Calculated properties

The indium–iron complex (In_Si–Feᵢ) in Si (charge +1, spin 2, about Cs symmetry, nucleus: Fe with 9 Si at 2.41 to 2.85 Å and 1 In at 2.77 Å, part of the defect and with the most spin) was studied in HSE06, where its net spin within the atom's Voronoi cell equals 3.110 electrons, its s-orbital spin population in the atom's PAW sphere equals 0.019 electrons, its PAW-sphere p spin population of the atom equals 0.016 electrons and its d-orbital spin population in the atom's PAW sphere equals 3.050 electrons.